DFT results

BaSrMgB2S6 (Cm), +2% biaxial strain in the (100) plane, other dimensions held
functional: DFT-HSE06
calculated direct band gap: 2.740 eV

CdZnS2 (I-42d), on the lattice of MgZnS2
functional: HSE12s
calculated direct band gap: 2.923 eV

GaAlN2 (R-3m), +0.8% uniaxial strain along [11-20]
functional: DFT-HSE06
calculated direct band gap: 4.165 eV

zinc(II) selenide (R3m), ε_biax = +1% in the (0001) plane
functional: mBJ
calculated direct band gap: 2.663 eV
measured: unstrained ZnSe (F-43m): band gap 2.82 eV